Compound  Space group  Case  Method  EA [eV]
Rb$_3$RhH$_6$  Fm-3m  (110) slab, 12.2 Å film  r2SCAN+rVV10  1.20
SrGeTeO6  P312  (11-20) surface, 10.2 Å film  r2SCAN meta-GGA  4.77
Al$_2$BPAs$_2$  P3m1  (11-20) slab, 3.7 Å film  r2SCAN meta-GGA  4.24
vacancy-ordered double perovskite rubidium hexaiodopalladate(111) surface  -  6.4 Å film  SCAN+rVV10  5.14
KLuO2  P63/mmc  (11-20) surface, 6.7 Å film  DFT (PBEsol)  1.15
ZrSnS$_2$Se$_2$  C2/m  isolated sheet, 3 layers  r2SCAN+rVV10  6.21
Mg$_2$Al$_2$S$_3$Te$_2$  P-3m1  isolated sheet, 2 layers  rVV10  3.31
La2Cu2GeSn  P-6m2  (11-20) surface, 4.4 Å film  DFT-LDA  3.80
In$_3$GaN$_2$As$_2$  Cm  (010) slab, 7.7 Å film  DFT (PBEsol)  4.38
KAuCl2  C2/m  (100) surface, 4.1 Å film  DFT-LDA  2.56
SrAg$_2$SeTe  P3m1  (11-20) slab, 9.0 Å film  DFT (PBEsol)  3.40
RbVCl6  C2/m  (010) surface, 6.9 Å film  HSE06 hybrid DFT  5.95